Nb substituting for one W atom at a depth of 4.6 Å in W(100) | rev-vdW-DF2 | Nb height above the topmost atoms of the clean surface -4.64 angstrom | off-centre displacement of the niobium atom 0.01 angstrom | minimum Nb–W interatomic distance 2.74 angstrom | atoms-in-molecules (AIM) charge of niobium 0.69 e | maximum host-atom displacement Δr_max 0.02 angstrom
niobium replacing one host atom in the outermost plane of the palladium (100) surface | rev-vdW-DF2 | Nb height above the topmost atoms of the clean surface -0.17 angstrom | off-centre displacement of the niobium atom 0.17 angstrom | minimum Nb–Pd interatomic distance 2.61 angstrom | atoms-in-molecules (AIM) charge of niobium 1.37 e | maximum host-atom displacement Δr_max 0.16 angstrom